{"compound": "CdMnAlF₇", "space_group": "P2₁/m, #11", "method": "r²SCAN+U", "bulk modulus B [GPa]": 55}
{"compound": "Ac₂BiO₂", "space_group": "Cmce, #64", "system": "temperature: 300, bands: hse06, doping: 20", "method": "r²SCAN's bands fitted to HSE06's (with spin-orbit coupling)", "HSE06+SOC band gap of the bands used (negative for band overlap) [eV]": 0.22}